DFT results

ordered Cd$_{0.6}$Zn$_{0.4}$Te$_{0.6}$Se$_{0.4}$ (Cm, #8) by DFT-HSE06 → compression modulus 46 GPa
Ga$_2$Ta$_3$N (P4$_1$32, #213) by PET-MAD-S 1.6 (machine-learned potential) → compression modulus 191 GPa
Al$_4$MgSr (P6/mmm, #191) by PET-OMat-S (machine-learned potential) → compression modulus 42 GPa
Hf$_4$LuYC$_3$N$_3$ (P2/m, #10) by SevenNet-l3i5 (machine-learned potential) → compression modulus 204 GPa